First-principles data

Compound	Symmetry	System	Method	Result
Ga2Hf5N3 (01-18) surface	R-3m	-	r²SCAN	surface energy 1.92 J/m^2
LaLiO3	P2_1/c	-	HSE	calculated energy gap 4.80 eV
SnTe16Zn15	I-43m	-	r²SCAN+rVV10	density 5.61 g/cm3; energy above the lowest-energy combination of other phases 45 meV/atom; cohesive energy of the solid 2.60 eV atom⁻¹
Al2AsP	P-4m2	-	r²SCAN	atomic volume 21.7 Å^3/atom
AgBiS2	R-3m	-	r²SCAN+rVV10	bulk modulus B0 73 GPa
Ge5Si3	P-43m	-	r²SCAN	modulus of rigidity 62 GPa; E-modulus 147 GPa
Cl2Ge2I2PtTe2	P-3m1	-	r²SCAN+D4	total magnetic moment per atom 0.00 μ_B/atom
HHf20KTe8	P1	-	r²SCAN+rVV10	bulk modulus B0 55 GPa
CsLiMg4(BF4)10	P-1	-	r²SCAN	total magnetic moment per atom 0.00 μ_B/atom
NaS2Se2SnSr4	P2/c	neutral missing Se atom (VSe)	r²SCAN	total magnetic moment difference (cell with one vacancy minus perfect cell) 0.00 μ_B
CoF12LiMg4	P2_1	-	r²SCAN	modulus of rigidity 47 GPa; E-modulus 119 GPa
Al2CoGa2Ir3	Pn-3m	-	r²SCAN	atomic volume 13.2 Å^3/atom
S3Se3Ti2 (10-1) surface	Pm	-	r²SCAN	surface energy 0.07 J/m^2
MnP-type GeRh (101) surface	-	-	r²SCAN	surface energy 1.56 J/m^2
HP-Bi2O3 (10-10) surface	-	slab: large	the study of adsorption in HSE06 (starting from r²SCAN's structures)	OH adsorption energy (HSE06) 1.59 eV
SrLa2Y5NiBi6S2	R3m	-	r²SCAN+rVV10	atomic volume 29.0 Å^3/atom